Simulation summary

fluorite ceria, Al interstitial defect (Al$_\text{i}$), with the pure elements as reservoirs
functional: rev-vdW-DF2 with HSE06 band edges
remark: a lower state may be missing; not checked against measurements
defect formation enthalpy with the Fermi energy at midgap: -1.92 eV
preferred defect charge q with the electron chemical potential at mid-gap: 3 e

O-vacancy defect with NH added, near the a-HfO$_2$/a-In$_2$O$_3$ heterointerface, 2.0 Å into the amorphous HfO2 from interface 1
functional: HSE06
remark: one site in one model
net magnetic moment (spin only) in charge state 0: 0.00 Bohr magnetons

acid–base equilibrium [In(C$_2$H$_3$O$_2$)(H$_2$O)$_5$]²⁺ ⇌ H⁺ + [In(C$_2$H$_3$O$_2$)(OH)(H$_2$O)$_4$]⁺ in aqueous medium, ligand, in any protonation state: acetate
functional: DLPNO-CCSD(T)/CBS//B3LYP-D4 plus ωB97M-V/SMD solvation with no outer waters and a literature proton hydration energy
remark: the same calculation in ωB97M-V/SMD missed its lab check; the method's mean absolute error on like measurements is 4.4 log units
pK_a at 25 °C: 1.5

InGaZnO$_4$ (amorphous, quench rate = 3 K/ps), H atom (neighbours Zn at 1.81 Å (which has 4 O), Zn at 1.94 Å (4 O); nearest O at 2.32 and 2.58 Å) with the most spin in its sphere at interstitial H (charge 0; as H on metal; nearest metals Zn at 1.8 Å, Zn at 1.9 Å, Ga at 2.5 Å, Zn at 2.8 Å and Ga at 3.2 Å)
functional: HSE06 on r2SCAN geometries
remark: a learned potential made the glass; the structure isn't a minimum in HSE06; this form is never the stable one in HSE06
¹H isotropic hyperfine coupling constant: 870 MHz
smallest-magnitude principal value of the ¹H hyperfine tensor: 869 MHz
principal hyperfine parameter A$_{ii}$ of ¹H (second largest in magnitude): 870 MHz
A$_{max}$(¹H) (hyperfine principal value of largest magnitude): 871 MHz

initially bare Cu(111), after adsorbing 18.2 F per nm², reaction F(g) → F(surface), 0.66 nm² cell
functional: r2SCAN+rVV10
remark: this method missed its lab check; a rebuilt layer, which a real surface needn't reach
average reaction energy from zero to this coverage: -3.75 eV

In in place of one Ti atom 4.7 Å below the Si-terminated C54-TiSi2(111) surface, axes a < b < c
functional: rev-vdW-DF2
remark: this method missed its lab check on pure metals; the clean surface is partly reconstructed
E$_{subst}$ for In replacing Ti, with μ(In) = E(InH$_3$, gas) − (3/2)E(H$_2$, gas) and μ(Ti) = E(solid Ti) per atom: 2.12 eV

Ru(0001) at a terrace loading of 1.0 O/nm², etch step *RuO3 + *O → RuO4(g) (the Ru is an adatom, and takes O from the terrace), 1.01 nm² cell
functional: r2SCAN+rVV10
remark: not checked against measurements; a higher saddle may lie on the way; the saddle may be that of another motion
activation energy: 0.99 eV
E$_a$,overall (largest rise from any state to a later one, incl. desorption): 6.23 eV

an isolated pair of neutral Be and Tc atoms, lowest electronic state found, positive if the Tc end is positive
functional: scalar-relativistic r2SCAN
dipole moment at a separation of 1.4 Å: 1.91 D
dipole moment at a separation of 1.5 Å: 1.71 D
dipole moment at a separation of 1.6 Å: 1.50 D
dipole moment at a separation of 1.8 Å: 1.17 D
dipole moment at a separation of 2 Å: 0.93 D

(101) symmetric tilt grain boundary about the [010] axis in θ-CuAl$_2$, with Mn replacing Al, 1.08 solute atoms per nm²
functional: PBEsol
remark: a lower structure of the clean boundary exists
local magnetic moment on the Mn solute: 3.43 Bohr magnetons

α-cristobalite SiO$_2$(101) with 4.9 Q3 silanols (single Si-OH) per nm², reaction O-H* + Ir(EtCp)(cod) → O-Ir(cod)* + EtCpH (first ligand exchange; cod = 1,5-cyclooctadiene), 1.63 nm² cell
functional: r2SCAN+rVV10
ZPE correction to the adsorption energy of the unreacted adsorbed state: 0.01 eV
zero-point energy correction to the reaction energy from the separated reactants to the separated products: -0.03 eV

monoclinic hafnium oxide [P2$_1$/c], N interstitial defect (N$_\text{i}$), charge +2, spin 1/2, about C1 symmetry, nucleus: O with 4 Hf at 2.08 to 2.26 Å, 2.42 Å from the atom with the most spin
functional: r2SCAN on HSE06 geometries
remark: in a test radical the isotropic part was over 25% off the all-electron value
isotropic ¹⁷O HFCC: -13.4 MHz
oxygen-17 anisotropic hyperfine constant b, defined by A∥ = a + 2b: -3.84 MHz

interstitial B in a stack of amorphous SiO2 between Mo(110) electrodes with 1.8 more O per nm², 1.7 Å from the electrode's outer plane at interface 1, 8.9×10¹³ per cm²
functional: HSE06
remark: one site in one model; includes a wider rearrangement of the stack; not checked against measurements
formation energy at the electrode's Fermi level (against α-rhombohedral B): -0.73 eV